{"formula": "amorphous phase of InGaZnO4 (3 K/ps quench)", "case": "Zn atom (bonded to 4 O and 1 H; to 4 O without the defect; 2.00 Å from the defect) at an O vacancy holding one H (charge +1; as H on metal; the missing O was bonded to 1 Ga and 2 Zn; nearest metals Ga at 1.5 Å, Zn at 2.0 Å, Zn at 2.6 Å, Ga at 2.9 Å and Ga at 2.9 Å)", "xc": "HSE06 on r²SCAN geometries", "remark": "such values missed their lab check; a learned potential made the glass; includes a lasting rearrangement of the glass", "⁶⁷Zn NQCC (C_Q) [MHz]": -17.6}